Ru substituting for Al at the RuAl(110)/Si-terminated 3C-SiC(111) coincidence interface, substituting on the most compressed Al site, one antisite atom per 1.64 nm², matched at 13:20 surface cells, rotated by 16.1°, SiC strained by 0.8% and -1.3% | r²SCAN (remark: not checked against measurements; an idealized interface, with no sites tried inside the SiC; the host has moments that may be an artifact) | segregation energy from substitutional solution in the RuAl bulk (negative when the solute is bound) 0.15 eV
Ti substituting for Al at the Σ5 (310)[001] symmetric tilt grain boundary in CsCl-type RuAl, substituting for Al 2.5 Å from the boundary plane, one solute atom per 0.84 nm² | r²SCAN (remark: not checked against measurements) | segregation energy from substitutional solution in the RuAl bulk (negative when the solute is bound) 0.52 eV
P replacing Ru at the coincidence heterointerface of RuAl(110) and the Ta-terminated (0001) face of WC-prototype TaN, substituting on the most open Ru site, one solute atom per 1.51 nm², matched at 6:10 surface cells, rotated by 24.7°, TaN strained by 1.6% and -0.5% | r²SCAN (remark: not checked against measurements; an idealized interface, with no sites tried inside the TaN; a lower, rearranged form isn't counted) | segregation energy from substitutional solution in the RuAl bulk (negative when the solute is bound) -0.89 eV
Si substituting for Al at the metastable form of the coincidence interface of RuAl(110) with O-terminated α-quartz SiO2(0001), substituting on the most compressed Al site, one solute atom per 1.26 nm², matched at 10:6 surface cells, rotated by 0°, SiO2 strained by 1.1% and -1% | r²SCAN (remark: not checked against measurements; an idealized interface, with no sites tried inside the SiO2; the partner has distorted; the clean interface may be only metastable; may not be fully relaxed; the host has moments that may be an artifact; the interface was relaxed in a higher electronic state) | segregation energy from substitutional solution in the RuAl bulk (negative when the solute is bound) -0.27 eV
S occupying Al sites at the coincidence-lattice interface of RuAl(110) against Ti-terminated TiN(111), substituting on the most compressed Al site, one solute atom per 1.64 nm², matched at 13:21 surface cells, rotated by 11.3°, TiN strained by 1.7% and -1.2% | r²SCAN (remark: not checked against measurements; an idealized interface, with no sites tried inside the TiN) | segregation energy from substitutional solution in the RuAl bulk (negative when the solute is bound) 0.28 eV
Cl substituting for Al at the coincidence interface of RuAl(110) with Ti(0001), substituting for Al 0.4 Å from the interface plane, one solute atom per 1.26 nm², matched at 10:18 surface cells, rotated by 5.3°, Ti strained by -2.2% and -4.2% | r²SCAN (remark: not checked against measurements; an idealized interface, with no sites tried inside the Ti) | segregation energy from substitutional solution in the RuAl bulk (negative when the solute is bound) -1.23 eV